Computed values

At the rev-vdW-DF2 level, an ε-FeSi(001) slab (8.9 Å film) (remark: doubtful: the average over energy may be far from the value at the Fermi level itself, and can even change the other way) shows a density of electronic states g(E) within roughly 0.2 eV on either side of the Fermi level of 1.286 states/eV per atom. According to PBE+D3(BJ), an isolated sheet of VSn2S3Se3 (Cm) (2 layers) has a density of electronic states g(E) within roughly 0.2 eV on either side of the Fermi level of 0.339 states/eV per atom, a spin polarization near the Fermi level of 65.00 % and a maximum local spin moment of 1.079 μB. At the BLYP level, an AuAg3(11-20) slab (R-3m) (5.7 Å film) (remark: doubtful) shows a density of electronic states g(E) within roughly 0.2 eV on either side of the Fermi level of 0.288 states/eV per atom. According to GGA-PBEsol, ordered Hf0.5Ti0.5N (P4/mmm) has a density of electronic states g(E) within roughly 0.2 eV on either side of the Fermi level of 0.374 states/eV per atom and an average vF of 7.966 10⁵ m/s. According to GGA-PBE, the (001) surface of orthorhombic PtSi (Pnma) (8.9 Å film) has a density of electronic states g(E) within roughly 0.2 eV on either side of the Fermi level of 0.381 states/eV per atom. According to GGA-PBEsol, a (10-10) film of Ta2C (about 8 Å thick, with V for the outermost Ta) has a density of electronic states g(E) within roughly 0.2 eV on either side of the Fermi level of 0.724 states/eV per atom, a spin polarization near the Fermi level of 20.49 % and a maximum local spin moment of 1.191 μB. At the DFT-LDA level, CdI2-type TiTe2 shows a density of electronic states g(E) within roughly 0.2 eV on either side of the Fermi level of 0.492 states/eV per atom and an average vF of 4.470 10⁵ m/s. At the GGA-PBE level, ordered TiGe0.5Si1.5 (C2) shows a density of electronic states g(E) within roughly 0.2 eV on either side of the Fermi level of 0.355 states/eV per atom.